formula; space group; case; method; result
Hf2Au; I4/mmm, #139; Nb replacing Hf (Nb_Hf), with 25% niobium; PBE; density of states within about 0.4 eV of the Fermi level 0.822 states/eV per atom
full-Heusler Ni2MnSn; -; -; vdW-DF-cx; "density of states within about 0.4 eV of the Fermi level 0.657 states/eV per atom; spin polarisation near the Fermi level -26.02 %; largest spin moment on one atom 3.406 μB"
ordered W0.25Mo0.75N; Cm, #8; -; PW91; density of states within about 0.4 eV of the Fermi level 0.382 states/eV per atom
Rb; P1, #1; neutral vacancy (V_Rb) (site 2 of 8), 24 atoms/cell; r2SCAN; density of states within about 0.4 eV of the Fermi level 0.845 states/eV per atom
Ge2Si3C3Sn2; P3m1, #156; -; PW91; density of states within about 0.4 eV of the Fermi level 0.090 states/eV per atom
Pt3PdSi4; Pm; -; PBEsol; density of states within about 0.4 eV of the Fermi level 0.260 states/eV per atom
ReRuB4; P-6m2, #187; -; revTPSS; density of states within about 0.4 eV of the Fermi level 0.200 states/eV per atom
Si2GeC; P-4m2, #115; -; PBE; density of states within about 0.4 eV of the Fermi level 0.213 states/eV per atom
Ta2TiMoS8; Pmm2, #25; neutral Mo-on-Ta antisite (Mo_Ta) (site 2 of 2), 24 atoms/cell; r2SCAN+D3(BJ); density of states within about 0.4 eV of the Fermi level 0.540 states/eV per atom
Ru2IrAg; Pmmm, #47; Pd replacing Ru (Pd_Ru), with 12.5% palladium; PBE; density of states within about 0.4 eV of the Fermi level 1.138 states/eV per atom
Pd2AuAgCu2Sn2; Pm, #6; -; TPSS; "density of states within about 0.4 eV of the Fermi level 0.353 states/eV per atom; energy of mixing from Pd3AgCu2Sn2 and Au3AgCu2Sn2 in the Pm structure 3.721 meV/atom"
WMoN2; P3m1; neutral Mo-on-W antisite (site 1 of 2), under -2% of biaxial strain in the (0001) plane, 32-atom cell; PW91; density of states within about 0.4 eV of the Fermi level 0.390 states/eV per atom